First-principles data

| crystal | space group | system | functional | C_Q(¹¹⁵In) [MHz] | η_EFG | spin-up minus spin-down electron count in the atom's Voronoi cell [electrons] | spin-up minus spin-down s occupation in the atom's PAW sphere [electrons] | site-projected net spin of p character (PAW sphere) [electrons] |
|---|---|---|---|---|---|---|---|---|
| bixbyite In2O3 | Ia-3 | Mo on In's site next to Si on In's site, charge +2, spin 1, on the In site with 6 O at a mean 2.19 Å and the In site with 6 O at a mean 2.19 Å, about C1 symmetry, nucleus: In with 6 O at 2.12 to 2.33 Å, 3.4 Å from the atom with the most spin | DFT-HSE06 | -114 | 0.51 | 0.004 | 0.004 | 0.001 |